Calculated properties

Formula, System, Functional, Remark, Result
"near-interface Ga dangling bond (three N neighbours) with an extra Cl, SiO2 on polar-face Al0.25Ga0.75N", "0.6 Å from interface 1 on the Al0.25Ga0.75N side, metal-face Al0.25Ga0.75N(0001) in contact with SiO2", r2SCAN meta-GGA, "one site in one model; the site was built around H, so may be tight; a lower structure may be missing; the passivant also bonds to other atoms; a nearby site is lower; a lower state of another sort isn't counted; not checked against measurements", "dissociation energy for release of a free Cl atom, defect charge q = -1 in both initial and final states 3.40 eV"
an O vacancy with added Cl near the interface of amorphous La2O3 on amorphous SiO2, 1.8 Å into the amorphous La2O3 from interface 1, HSE06 hybrid DFT, one site in one model; not checked against measurements, "dissociation energy for release of a free Cl atom, defect charge q = 0 in both initial and final states 5.21 eV"
near-interface Si dangling bond (three Si–C back bonds) in Al2O3/4H-SiC(0001) after Cl addition, "at a depth of 0.9 Å in 4H-SiC, measured from interface 1 between its Si face (0001) and Al2O3", HISS, "one site in one model; the site was built around H, so may be tight; a lower structure may be missing; not checked against measurements", "dissociation energy for release of a free Cl atom, defect charge q = 0 in both initial and final states 2.79 eV; binding energy relative to an isolated Cl atom (positive if bound) with the Fermi level at the 4H-SiC valence band maximum 0.82 eV; Cl binding energy relative to the gas-phase atom (positive when bound, EF midway between the VBM and CBM of 4H-SiC) 2.66 eV; BE w.r.t. free Cl atom (positive = bound, EF at 4H-SiC CB edge) 2.12 eV"
a Si dangling bond (backed by two Si and one Ge) with added Cl near the interface of SiO2 on Si0.5Ge0.5(001) strained to Si, 0.8 Å into the Si0.5Ge0.5 from interface 2, HISS, "one site in one model; the site was built around H, so may be tight; a lower structure may be missing; not checked against measurements", "dissociation energy for release of a free Cl atom, defect charge q = 0 in both initial and final states 3.36 eV; binding energy (BE) relative to gas-phase atomic Cl (EF − E_VBM = 0 in Si0.5Ge0.5, positive means bound) 3.36 eV; chlorine binding energy referenced to the isolated atom (Fermi energy at the center of the Si0.5Ge0.5 bandgap, positive if favorable) 3.36 eV; binding energy with respect to free atomic chlorine for a Fermi level at the Si0.5Ge0.5 conduction-band edge (positive means favourable) 3.09 eV"